First-principles data

compound; space group; system; theory; remark; result
trigonal Mg3As2; -; -; r²SCAN; -; "√⟨u_c²⟩ of Mg at 298 K 0.116 Å; rms thermal displacement of Mg atoms normal to the c axis at 298 K 0.118 Å; √⟨u_c²⟩ of As at 298 K 0.094 Å; rms thermal displacement of As atoms normal to the c axis at 298 K 0.096 Å"
Al5Si; Cmmm; -; r²SCAN; -; "Tc assuming an effective Coulomb repulsion μ* of 0.10 6.2 K; Tc assuming an effective Coulomb repulsion μ* of 0.16 2.8 K"
Bi4As2S3; P-3m1; n-type conduction; HSE06+SOC; -; "(PF/τ)_max (300 K, abs(S) ≥ 100 μV/K) 2.3 ×10¹⁰ W/(m K² s); (PF/τ)_max (600 K, abs(S) ≥ 100 μV/K) 6.0 ×10¹⁰ W/(m K² s)"
chalcopyrite GaAlP2; -; -; r²SCAN; signs depend on the cell's orientation; "piezoelectric stress coefficient e14 -0.07 C/m²; piezoelectric stress coefficient e36 -0.07 C/m²"
Rb4CuSi2O7; P-1; -; r²SCAN; -; "one-dimensional rms displacement of Rb atoms at 0 K 0.052 Å; one-dimensional rms displacement of Cu atoms at 0 K 0.045 Å; one-dimensional rms displacement of Si atoms at 0 K 0.046 Å; one-dimensional rms displacement of O atoms at 0 K 0.066 Å"
NaBH4; Pnma; -; r²SCAN; -; "vibrational Helmholtz free energy at 50 K 183 meV per atom; vibrational Helmholtz free energy at 100 K 182 meV per atom; vibrational Helmholtz free energy at 200 K 175 meV per atom; vibrational Helmholtz free energy at 298 K 163 meV per atom; vibrational Helmholtz free energy at 600 K 103 meV per atom; vibrational Helmholtz free energy at 1000 K -15 meV per atom"
ZnIn3AsTe4; P1; -; r2SCAN and r2SCAN+rVV10; -; highest polar longitudinal optical phonon frequency 230 cm-1
Rb3TaO4; Pnma; -; r²SCAN; -; "vibrational Helmholtz free energy at 50 K 44 meV per atom; vibrational Helmholtz free energy at 100 K 38 meV per atom; vibrational Helmholtz free energy at 200 K 16 meV per atom; vibrational Helmholtz free energy at 298 K -15 meV per atom; vibrational Helmholtz free energy at 600 K -152 meV per atom; vibrational Helmholtz free energy at 1000 K -390 meV per atom"
MgHgTe2; Pmn2_1; -; HSE06+SOC; -; "equilibrium electron-hole pair density of the undoped crystal at 600 K 1.9e+14 cm^-3; equilibrium electron-hole pair density of the undoped crystal at 900 K 1.6e+16 cm^-3"
TaO2; I4_1/a; holes in the valence band; r2SCAN+SOC; The undoped crystal's own electrons and holes change the coefficient by 10 μV/K or more up to 10¹⁸ per cm³ at 300 K, up to 10²⁰ at 600 K and up to 10²⁰ at 900 K, and the second set's often at heavier doping and lower temperature too. Those values, of which some even have their sign reversed, hang on the gap, and on giving electrons and holes the same relaxation time. r2SCAN usually makes a gap too narrow. HSE06 gives these bands a gap of 1.07 eV; "thermoelectric power at 300 K and a carrier density of 1e+18 cm⁻³ 684 μV/K; thermoelectric power at 300 K and a carrier density of 1e+19 cm⁻³ 506 μV/K; thermoelectric power at 300 K and a carrier density of 1e+20 cm⁻³ 308 μV/K; thermoelectric power at 300 K and a carrier density of 1e+21 cm⁻³ 113 μV/K"
Mn2Ge; P-62m; -; PBEsol; -; "300 K current-weighted mean free path of conduction electrons 5.1 nm; current polarization (j_maj − j_min)/(j_maj + j_min) 53 %"
monoclinic double perovskite La2MgHfO6; -; at 600 K; r²SCAN; -; "cubic-to-harmonic force ratio in percent at classical thermal displacements 20; 4ph percentage of the scattering rate of heat-carrying modes 10; coherences' conductivity κC as a percentage of total lattice thermal conductivity 27"